Calculated properties

BaCa2Mg in P4mm, #99 / hybrid DFT (HSE06) / computed energy gap 0.00 eV
RbUO3 in Pm-3m, Tl substituting for Rb, 1 in 7 / DFT (PBEsol) / cell parameter a 4.309 Å / mean distance between the dopant and its 12 nearest neighbours 3.066 Å / relative change in volume per atom -0.086 %